Computed values

O2SnZn (#2), (0 0 1) slab, 4.4 Å film by LDA → valence band maximum below the vacuum level 5.65 eV